compound, symmetry, case, functional, remark, result
In3 N6 Sc2 Y1, P4mm, "neutral Sc vacancy (site 1 of 2), 48-atom simulation cell, with respect to the elemental phases", LDA, doubtful: it includes the strain energy of another functional's geometry, defect formation energy 9.71 eV
Cd8 S1 Se1 Te6, Cm, "neutral Cd vacancy (site 2 of 8), 32-atom simulation cell, with respect to the elemental phases", HSE06, doubtful: it includes the strain energy of another functional's geometry, defect formation energy 3.80 eV
magnesium metatitanate, P-1, -, r2SCAN, -, conduction-band effective mass 2.56 m_0
Nb1 O6 Ta1 V1, Cm, -, PBEsol, -, magnetic moment per atom 0.33 Bohr magnetons per atom